DFT results

TiTa5Pt2 (space group P-4m2) by GGA-PBEsol → formation energy -0.50 eV per atom
fluorite-type Ga2Pt, -1% uniaxial strain along [001] by r²SCAN → D(E) averaged from about 0.2 eV below to about 0.2 eV above E_F 0.354 states/eV per atom, average v_F 11.30 10⁵ m/s, Drude plasma energy ħω_p averaged over directions 8.486 eV, unscreened plasma energy in the basal plane 8.554 eV, intraband plasma energy for polarisation parallel to the c axis 8.348 eV, directionally averaged resistivity–mean free path product 8.132 10⁻¹⁶ Ω m²